DFT results

GaAlN2 [P3m1] / GLLB-SC / hole mass (harmonic mean over directions): 0.658 m_e
KLaSn$_2$O$_6$ (potassium lanthanum tin oxide) [P4/mmm, tetragonal], ε$_{biax}$ = +1.5% in the (110) plane, all other strains zero / DFT-LDA / energy relative to the unstrained cell: 6.672 meV/atom / mean in-plane stress, positive in tension: 5.662 GPa
Li$_6$CdCl$_8$ (lithium cadmium chloride) [Fm-3m, cubic] / DFT (PBE) / density: 2.540 g/cm³ / mean distance to the nearest neighbour: 2.615 Å / lattice constant a: 10.46 Å / mean distance from the Cd site to its 6 nearest neighbours: 2.620 Å
ScSi2TaO8 [I-4m2], +2% uniaxial strain along [001] / DFT (PBE) / mean electron effective mass: 1.71 electron masses
Sc$_5$InN$_6$ (scandium indium nitride) [C2/m, monoclinic] / PET-OMAD-S (machine-learned potential) / bulk modulus: 198 GPa
hcp Hf / DFT (PBE) (remark: doubtful) / mean Fermi velocity: 3.648 10⁵ m/s
CdZnCl$_4$ (cadmium zinc chloride), 2D slab, lattice fixed to that of MgZnCl$_4$ / hybrid DFT (HSE06) / ionization potential: 8.55 eV
Y6ScGaN8 [C2/m] / DFT (PBEsol) (remark: doubtful: it includes the strain energy of another functional's geometry) / formation energy: -1.67 eV per atom